First-principles data

formula, theory, remark, migration energy of the Cl interstitial or interstitialcy along [1-10] [eV], migration energy of the Cl interstitial or interstitialcy along [11-2] [eV]
chlorine diffusing along a symmetric Σ3 (111)[1-10] tilt grain boundary in BCC molybdenum, PBEsol, the same calculation in r2SCAN missed its lab check, 1.53, 1.55